crystal  case  method  remark  activation energy for reaction out of the adsorbed state from the Arrhenius equation at 250 °C [eV]  lg(k/s⁻¹) for the reaction starting from the adsorbed state, 250 °C  log10 of the reverse rate constant in s⁻¹ at 250 °C  log10 of the reaction probability at 250 °C
a-HfO2 with an OH site density of 6.7 sites/nm²  reaction C11H19O2* + H2O → Hthd + OH* at a full inhibitor layer of 2,2,6,6-tetramethyl-3,5-heptanedione (enol) (bound by Hthd + OH* → C11H19O2* + H2O; 1.7 per nm²), 1.19 nm² cell, gas at 10 Pa  transition-state theory on ωB97M-V//r2SCAN+rVV10  r2SCAN+rVV10 missed its lab check on layers' densities and losses; crowded by its periodic images; one patch of a glass that a learned potential made  1.88  -5.0  12.4  -11.7
(101)-oriented α-cristobalite SiO2 with surface Si–H species at an areal density of 4.9 nm⁻²  reaction Si-H* + Hf(NEtMe)4 → Si-NEtMe* + HfH(NEtMe)3 (Hf(NEtMe)4 = tetrakis(ethylmethylamido)hafnium), 1.63 nm² cell, gas at 10 Pa  transition-state theory on optB88-vdW//r2SCAN+rVV10  r2SCAN+rVV10 missed its lab check on sticking probabilities; an unconfirmed saddle; with estimated vibrations  0.65  2.5  11.1  -8.1